Computed values

HSE06 at r2SCAN's lattice predicts that a B-for-Al substitution neighboring a Ge-for-Al substitution (B_Al–Ge_Al) in w-AlN (q = +1, point group Cs) has an average B–N bond length over 3 bonds to the defect B of 1.644 Å.